NiAs2 [C2/c] (+3% uniaxial strain along [001]) was studied in GW (G₀W₀@PBE) (remark: doubtful: the step to a band edge, which was taken from another method's bands, may not hold here), where its theoretical smallest direct gap equals 0.431 eV. Experimentally, unstrained NiAs2 (β, rammelsbergite, marcasite type, Pnnm) has a band gap of 0.05 eV (ceramic, approximate thermal gap from 400-500 K data, sintered sample, resistivity versus temperature).

Within HSE06, GaLaO3 [No. 140] (same cell size and shape as LaAlO3) is found to have a theoretical smallest direct gap of 5.131 eV. In the lab, unstrained GaLaO3 (orthorhombic perovskite, Pnma) shows a band gap of 4.4 eV.